{"formula": "Zr3Pt4Si4", "sg": "Immm", "case": "neutral B interstitial, 33-atom cell", "xc": "BEEF-vdW", "D(E) averaged from about 0.4 eV below to about 0.4 eV above E_F [states/eV per atom]": 0.371}